Calculated properties

Q: What does rev-vdW-DF2//r2SCAN+rVV10 give for the reaction 1/2 O2(g) → O(surface) on 3.1 O per nm² adsorbed on Ge(100)-(2×1) with both atoms of every dimer singly capped by H (1.28 nm² surface cell) (remark: r2SCAN+rVV10 missed its lab check on metals; a rebuilt layer, which a real surface needn't reach)?
A: The mean reaction energy (from zero up to this coverage) is -2.61 eV and the mean reaction energy (from 1.6 per nm² up to this coverage) is -2.69 eV.

Q: What does r2SCAN+rVV10 give for the reaction HCl(g) → Cl(surface) + 1/2 H2(g) on Ru(10-10) + 13.1 Cl/nm² (adsorbed on the bare surface) (0.92 nm² surface cell) (remark: this method missed its lab check; a rebuilt layer, which a real surface needn't reach; r2SCAN+rVV10's magnetism here may be an artefact)?
A: The mean reaction energy (from zero up to this coverage) is -0.96 eV.

Task: estimate the rev-vdW-DF2//r2SCAN+rVV10 result for the reaction Br(surface) + 1/2 F2(g) → F(surface) + 1/2 Br2(g) on Si(100) 2×1 with both atoms of every dimer bearing one Br, and F in place of 0.8 Br per nm² (1.18 nm² surface cell) (remark: r2SCAN+rVV10 missed its lab check on metals).
Answer: mean reaction energy (from zero up to this coverage) -2.41 eV